Calculated properties

DFT-PBE run on monoclinic Ta2NbWO6 [Cm] (remark: doubtful: it includes the strain energy of another functional's geometry) finished: formation energy = -2.01 eV/atom
BLYP run on (11-20)-oriented trigonal InGa2AsSb2 surface [P3m1], 8.8 Å thick film finished: calculated direct band gap = 0.739 eV
DFT-PBEsol run on rock-salt TiN [Fm-3m] finished: density of states within about 0.4 eV of the Fermi energy = 0.397 states/eV per atom
DFT-PBE run on (010)-oriented orthorhombic Sr4In2PN surface [Amm2], 5.9 Å thick film finished: density of states within about 0.2 eV of the Fermi energy = 0.684 states/eV per atom
DFT (LDA) run on HfZrTi2Si8 [Cm] finished: density of states within about 0.4 eV of the Fermi energy = 0.296 states/eV per atom
DFT-PBE run on antifluorite lithium sulfide [Fm-3m], Ni on the Li site, site fraction 1/32 finished: calculated widest band gap in the vicinity of the Fermi level = 1.698 eV, calculated energy separation between the highest filled and lowest empty states = 0.000 eV
SCAN run on monoclinic Pd5Pt3GeSi7 [Pm] (remark: doubtful: it includes the strain energy of another functional's geometry) finished: formation energy = -0.66 eV/atom
DFT-PBEsol run on rhombohedral K4PCl [R-3m], C on the P site, site fraction 1/4 (remark: doubtful) finished: density of states within about 0.4 eV of the Fermi energy = 0.324 states/eV per atom
r2SCAN+D3(BJ)-ATM run on (010)-oriented monoclinic ordered Na0.5Li0.5Ga4 surface [C2/m], 8.4 Å thick film finished: work function Φ = 3.95 eV
DFT-PBE run on tetragonal Sn2PbO4 [P42/mbc] (remark: doubtful: it includes the strain energy of another functional's geometry) finished: mixing energy relative to Pb3O4 and Sn3O4 in the P42/mbc structure = 178.3 meV/atom
DFT-PBEsol run on orthorhombic silicon carbide (SiC) [Imm2] finished: unit-cell edge length a = 3.090 Å, lattice constant b = 9.354 Å, cell parameter along the c axis = 4.508 Å, density ρ = 3.066 g/cm^3, average nearest-neighbour interatomic distance = 1.754 Å, mean C–neighbor distance (4 nearest neighbors) = 1.812 Å; vs expt.: SiC (phase not stated): density = 3.16 g/cm³
revPBE run on chalcopyrite CuGaS2 [I-42d], (110) surface, 3.8 Å film finished: electron affinity = 3.48 eV
DFT-PBEsol run on Ga5AlN4As2 [P3m1], neutral As vacancy (next to 3 Al and 1 Ga), 36-atom cell (remark: doubtful) finished: total magnetic moment per cell = 0.122 μB, maximum local spin moment = 0.020 μB
r2SCAN+rVV10 run on rhombohedral GST124 (GeSb2Te4) [R3m], 2D sheet, 1L nanosheet (remark: doubtful) finished: electron affinity = 4.72 eV
DFT-PBEsol run on tetragonal CeAlSi [I41md] finished: average volume per atom = 20.8 Å³/atom
DFT-r2SCAN run on rhombohedral ScInO3 [R-3], neutral vacancy on the In sublattice, vs. pure elements, 40 atoms/cell finished: formation enthalpy = 9.07 eV
PBEsol+U run on calcite-type gallium borate [R-3c], Zn on the B site, site fraction 1/8 finished: total magnetic moment per cell = 1 μB, maximum local spin moment = 0.177 μB
DFT-r2SCAN run on cubic ordered InSb0.25P0.75 [P-43m], neutral vacancy on the In sublattice, vs. pure elements, 32 atoms/cell finished: formation enthalpy = 3.20 eV
DFT (LDA) run on calcium chloride (CaCl2), slab cut parallel to the (001) plane, t ≈ 10 Å, outermost Ca atoms replaced with Sr finished: electron affinity = 1.13 eV
HSE06@PBE run on Mg4Se3Te [Cm], neutral Se-on-Mg antisite (site 2 of 4), 32-atom cell finished: calculated widest band gap in the vicinity of the Fermi level = 1.981 eV, calculated energy separation between the highest filled and lowest empty states = 1.981 eV
RPBE run on ZrSnSi2O8 [Immm] finished: formation energy = -2.12 eV/atom
DFT-PBE run on rhombohedral VCrTe3 [R-3] (remark: doubtful: the cell and its end members may not have kept one structure) finished: mixing energy relative to V2Te3 and Cr2Te3 in the R-3 structure = 21.52 meV/atom
PW91 run on (110)-oriented tetragonal TiRuNiGa surface [P4mm], 6.5 Å thick film (remark: doubtful: it includes the strain energy of another functional's geometry) finished: E_surf = 1.65 J m-2
DFT-PBE run on (001)-oriented monoclinic Cu2Ni3Sn2 surface [C2/m], 4.8 Å thick film finished: work function Φ = 4.30 eV